Ag2Sn, (100) film, about 7 Å thick, with Bi for the outermost Sn / GGA-PBEsol / ⟨dNN⟩: 2.823 Å / distance between the outermost atomic planes: 5.934 Å / first-neighbor distance from a substitutional site to the film's host atoms: 2.905 Å
HfMnO4 (P2/c, no. 13) / CHGNet 0.3.0 (machine-learned potential) (remark: not the ground state) / incompressibility: 148 GPa
YRuSi (P4/nmm), (100) surface, 18.7 Å film / HSE / density of states within about 0.2 eV of the Fermi energy: 0.555 states/eV per atom
PtSi2(010) surface (Pnnm, no. 58), 12.0 Å film / r²SCAN / ⟨dNN⟩: 2.359 Å / distance between the top and bottom atomic planes of the slab: 10.28 Å / shortest interatomic contact: 2.320 Å
RuRh3Co2Al6 (P4/mmm, no. 123), neutral cobalt monovacancy, 48-atom cell / r²SCAN / average outward breathing displacement of the defect's nearest neighbours: -0.019 Å / maximum host-atom displacement: 0.022 Å
La3Al3Ga2SnO14 (P321, no. 150) / MACE-MPA-0 (machine-learned potential) / ΔEf: -2.94 eV/atom
Ag5AuSn2 (Amm2, no. 38) / r2SCAN+SOC / computed energy gap: 0.00 eV
Ta4Nb4CN3 (P3m1, no. 156), neutral nitrogen monovacancy (site 1 of 3), 48-atom cell / r2SCAN+SOC / density of states within about 0.4 eV of the Fermi energy: 0.449 states/eV per atom
Al2InSb3 (Cmc2_1, no. 36) / PET-OMAD-S+D3(BJ) (machine-learned potential) / polycrystalline shear modulus in the Voigt-Reuss-Hill approximation: 23.19 GPa / modulus of elasticity (Hill average): 60.64 GPa / mixing energy relative to InSb and AlSb in the P63mc structure: -0.748 meV/atom / polycrystalline Poisson's ratio ν (Hill average): 0.307 / empirical-model Hv: 3.502 GPa / vL (polycrystal): 4.094 km/s
Mg2Ni3B (R-3m, no. 166), substitutional aluminum on the nickel site, 1 in 12 / MS-PBEl (remark: doubtful: it includes the strain energy of another functional's geometry) / energy of substitution: 0.06 eV
Na2BiSbTe4 (P2/m, no. 10), substitutional titanium on the antimony site, 1 in 4 / r²SCAN / length of lattice vector a: 7.651 Å / b-axis length: 4.421 Å / unit-cell edge length c: 7.969 Å / ⟨d⟩ from the doped site to its 6 NNs: 2.905 Å / per-atom volume change ΔV/V0: -1.537 %
TaW3Se8 (Pmm2), neutral Se vacancy (site 3 of 4), 24-atom cell, from the pure elements / rev-vdW-DF2 / defect formation energy: 2.81 eV
Ca3MgAg2 (P4/mmm, no. 123) / r²SCAN / density of states within about 0.4 eV of the Fermi energy: 0.697 states/eV per atom
MgNiP (P6_3/mmc, no. 194), substitutional arsenic on the phosphorus site, 1 in 8 / HSE (remark: doubtful: it includes the strain energy of another functional's geometry) / energy of substitution: 0.46 eV
Ge2Si (P-3m1, no. 164), substitutional bismuth on the germanium site (site 1 of 4), 1 in 24 / r²SCAN / computed max. energy gap near EF: 0.404 eV / computed electronic gap between occupied and empty levels: 0.000 eV
Hg3Zn5Te8 (Cm, no. 8), neutral zinc monovacancy (site 1 of 4), 32-atom cell, from the pure elements / GGA-PBEsol / defect formation energy: 1.91 eV
Ag4Zn (C2/m, no. 12), substitutional platinum on the silver site, 1 in 24 / GGA-PBEsol / density of states within about 0.4 eV of the Fermi energy: 0.276 states/eV per atom
Zr6TiBi2 (P31m), neutral Zr-on-Bi antisite, 27-atom cell / SCAN+rVV10 / density of states within about 0.4 eV of the Fermi energy: 0.831 states/eV per atom
Hf2Cr3Ir (P63/mmc), neutral Ir vacancy, 36-atom cell / GGA-PBEsol / density of states within about 0.4 eV of the Fermi energy: 0.995 states/eV per atom
Y2NbIr3 (P6_3/mmc, no. 194), substitutional hafnium on the niobium site, 1 in 6 / HSE / density of states within about 0.4 eV of the Fermi energy: 0.502 states/eV per atom
MgInVCl6 (P312, no. 149) / HSE / largest single-site spin moment (m_max): 2.076 μ_B
AgMnSe2(10-10) surface (P-3m1, no. 164), 9.8 Å film / r2SCAN+rVV10 / magnetic moment per atom: 1.00 Bohr magnetons per atom
Mn3FeS6 (R-3, no. 148), substitutional nickel on the manganese site (site 1 of 2), 1 in 9 / r²SCAN (remark: doubtful) / density of states within about 0.4 eV of the Fermi energy: 0.500 states/eV per atom / spin polarisation of the electronic states near the Fermi level: 24.80 % / net spin magnetic moment per cell: 37.73 μ_B / largest single-site spin moment (m_max): 4.015 μ_B
Ga2B4As3Sb3 (P3m1, no. 156), substitutional silicon on the boron site (site 3 of 4), 1 in 12 / HSE (remark: doubtful: it includes the strain energy of another functional's geometry) / energy of substitution: 1.27 eV
Ir2RhNiAl4 (P4mm, no. 99), neutral aluminum monovacancy (next to 6 Al, 4 Ir and 4 Ni), 32-atom cell / HSE / density of states within about 0.4 eV of the Fermi energy: 0.172 states/eV per atom
HfPt7 (C2/m, no. 12), neutral nitrogen at an interstitial site, 32-atom cell / r²SCAN / maximum host-atom displacement: 0.148 Å
Y5CN4(11-20) surface (R-3m, no. 166), 6.9 Å film / GGA-PBEsol / density of states within about 0.2 eV of the Fermi energy: 0.473 states/eV per atom
Ca2Au2Al (C2/c, no. 15) / r²SCAN / ΔEf: -0.74 eV/atom
Zr4NS, (110) surface slab, about 8 Å thick ({100} on the underlying tetragonal axes), with Se for the outermost S / HSE / work function Φ: 2.98 eV
FrRbO4 (C2/m, no. 12) / r²SCAN / density of states within about 0.2 eV of the Fermi energy: 1.953 states/eV per atom
LN-type zinc tin trioxide / HISS / computed max. energy gap near EF: 4.202 eV / computed electronic gap between occupied and empty levels: 4.202 eV [expt.: band gap 3.4 eV]
MnSn (P6/mmm), (10-11) surface, 10.6 Å film / HSE / computed energy gap: 0.00 eV